We ran DFT-PBEsol on La2Ru2GeSi (P4mm, #99) (at 4 GPa) and found that its minimum optical phonon frequency ω_min at the Γ point (imaginary modes negative) is 99.90 cm^-1.
When open-framework Si (Si24) (Cmcm) (+0.8% uniaxial strain along [010]) is calculated with DFT-HSE06, the minimum optical phonon frequency ω_min at the Γ point (imaginary modes negative) is 61.70 cm^-1.
When the Cr-Fe compound CrFe4 (I4/mmm, #139) is calculated with DFT-PBEsol, the minimum optical phonon frequency ω_min at the Γ point (imaginary modes negative) is 176.5 cm^-1.
When Ag2TeBr6 (R-3) (on the lattice of Ag2TeCl6) is calculated with r2SCAN+D3(BJ), the minimum optical phonon frequency ω_min at the Γ point (imaginary modes negative) is 27.84 cm^-1.